* GdBi2O4Br [P4/mmm], at 300 K: r2SCAN meta-GGA median mean free path of heat-carrying phonons 38 nm, median group speed of heat-conducting phonon modes 2.0 km/s, median heat-carrier lifetime 17 ps
* aluminogermanate sodalite Na4Al3Ge3O12Br, evaluated at temperature T = 600 K: r2SCAN meta-GGA median mean free path of heat-carrying phonons 43 nm, median group speed of heat-conducting phonon modes 2.5 km/s, median heat-carrier lifetime 16 ps
* Mn1 O6 Rh1 Te1 [P-31c, no. 163], evaluated at temperature T = 600 K: r2SCAN+U median mean free path of heat-carrying phonons 17 nm, median group speed of heat-conducting phonon modes 3.1 km/s, median heat-carrier lifetime 4.4 ps
* Ac4 F2 O2 S3 [P-3m1, no. 164], evaluated at temperature T = 300 K: r2SCAN meta-GGA median mean free path of heat-carrying phonons 24 nm, median group speed of heat-conducting phonon modes 2.2 km/s, median heat-carrier lifetime 12 ps
* 1T''-niobium ditelluride, evaluated at temperature T = 600 K: r2SCAN+rVV10 median mean free path of heat-carrying phonons 17 nm, median group speed of heat-conducting phonon modes 1.8 km/s, median heat-carrier lifetime 9.7 ps
* Au2 V1 [Immm, no. 71], evaluated at temperature T = 300 K: r2SCAN meta-GGA median mean free path of heat-carrying phonons 27 nm, median group speed of heat-conducting phonon modes 2.0 km/s, median heat-carrier lifetime 14 ps
* F1 O4 V1 Zr1 [C2/m, no. 12], evaluated at temperature T = 300 K: r2SCAN meta-GGA median mean free path of heat-carrying phonons 4.8 nm, median group speed of heat-conducting phonon modes 3.1 km/s, median heat-carrier lifetime 1.5 ps
* theta-copper dialuminide, evaluated at temperature T = 300 K: r2SCAN meta-GGA median mean free path of heat-carrying phonons 24 nm, median group speed of heat-conducting phonon modes 3.1 km/s, median heat-carrier lifetime 6.8 ps
* Rb2Mn3Se4 [Ibam], at 300 K: r2SCAN+rVV10 median mean free path of heat-carrying phonons 14 nm, median group speed of heat-conducting phonon modes 1.6 km/s, median heat-carrier lifetime 9.1 ps
* As2 Ba1 Mg2 O8 [R-3, no. 148], evaluated at temperature T = 300 K: r2SCAN meta-GGA median mean free path of heat-carrying phonons 11 nm, median group speed of heat-conducting phonon modes 2.6 km/s, median heat-carrier lifetime 3.7 ps
* MgZrN2 [R-3m], at 300 K: r2SCAN meta-GGA median mean free path of heat-carrying phonons 33 nm, median group speed of heat-conducting phonon modes 4.7 km/s, median heat-carrier lifetime 6.2 ps
* TaOF3 (tantalum oxytrifluoride) [Cmcm, no. 63], evaluated at temperature T = 600 K: r2SCAN+rVV10 median mean free path of heat-carrying phonons 5.3 nm, median group speed of heat-conducting phonon modes 4.3 km/s, median heat-carrier lifetime 1.2 ps